First-principles data

With DFT (PBEsol), we obtain for La₃SiI₅(001) [P1̄] (d_slab = 9.1 Å) an EA of 3.45 eV. Calculations on WMoS₂Se₂ [Pm] with r²SCAN+D3(BJ) yield a lattice parameter a of 6.630 Å, a lattice constant b of 3.236 Å, a lattice constant c of 11.20 Å, a density of 7.243 g cm⁻³, an avg. NN distance rNN of 2.443 Å and a ∠(a, c) of the conventional cell of 106.8 deg. Calculations on LiSbSn2O6 [R3] with rSCAN yield a theoretical Eg of 1.74 eV. With DFT-LDA, we obtain for the (010) surface of ScCoSi [Pnma] (3.9 Å film) an electronic DOS in a window of about ±0.2 eV centered on the Fermi energy of 0.929 states/eV per atom.